DFT results

cubic VNi₇ [Fm-3m, No. 225] / PBEsol / density of electronic states g(E) within roughly 0.2 eV on either side of the Fermi level 1.302 states/eV per atom / spin polarization near EF -33.12 % / isotropic shear modulus μ (Hill approximation) 103.5 GPa / Young's modulus (Voigt–Reuss–Hill average) 270.6 GPa / C11 314.0 GPa / C12 194.8 GPa
orthorhombic CrPO₄ (chromium orthophosphate) [Cmcm, No. 63], 15 GPa / PBEsol+SOC / net spin moment 0.50 μ_B/atom
rhombohedral Mg₄RhPd₂Ag [R-3m, No. 166], biaxially strained by +1.5% in the (11-20) plane / SevenNet-0 (machine-learned potential) / mean atomic volume 16.7 Å³ per atom
rhombohedral ZnIn₄P₄O [R3m, No. 160] / r²SCAN / mean atomic volume 23.3 Å³ per atom
tetragonal MnAlPb [P4/nmm, No. 129] / PET-OMat-S (machine-learned potential) (remark: without LO-TO splitting) / highest Γ-point phonon frequency 269 cm-1
orthorhombic Ag₂CdHfSSe₃ [Amm2, No. 38] / r²SCAN / E_form -0.70 eV atom⁻¹
hexagonal Lu₃InN₂ [P6₃/mmc, No. 194] / PBEsol / density of electronic states g(E) within roughly 0.4 eV on either side of the Fermi level 0.317 states/eV per atom
La3Cu2O7 [I4/mmm] / r²SCAN / E_form -2.59 eV atom⁻¹
tetragonal DySnO [P4/nmm, No. 129] / HSE06 (remark: not the ground state) / net spin moment 1.68 μ_B/atom
orthorhombic Ir₄SiGe [Pmn2₁, No. 31] / SevenNet-0 (machine-learned potential) (remark: doubtful: it relaxed to a cell whose proportions differ from the given one's by over 8%) / isotropic shear modulus μ (Hill approximation) 28.63 GPa / Young's modulus (Voigt–Reuss–Hill average) 81.93 GPa / Hill-averaged Poisson ratio 0.431 / longitudinal acoustic velocity (polycrystalline average) 3.779 km s⁻¹ / transverse acoustic velocity vT in polycrystalline form 1.318 km s⁻¹ / θD from elastic constants 182.5 K
Ti2VPtN [P4/mmm] / LDA (VWN) / computed band-gap energy 0.00 eV
hexagonal HoCo₃Cu₂ [P6/mmm, No. 191] / BEEF-vdW / density of electronic states g(E) within roughly 0.2 eV on either side of the Fermi level 1.403 states/eV per atom / spin polarization near EF -77.03 % / maximum local spin moment 3.486 μB